Calculated properties

We ran DFT-PBEsol on hexagonal CaNiAg4 (P-6m2) and found that its ΔHf is -0.06 eV/atom. We ran optB86b-vdW on monoclinic HfZrSe2Te2 (C2/m) (remark: doubtful: it includes the strain energy of another functional's geometry) and found that its ΔHf is -1.09 eV/atom. When trigonal YScZn2Ga2 (P-3m1) is calculated with PET-OMAD-S (machine-learned potential), the ΔHf is -0.61 eV/atom. We ran DFT-PBEsol on monoclinic CaPbHfZrO6 (Cm) and found that its ΔHf is -2.96 eV/atom.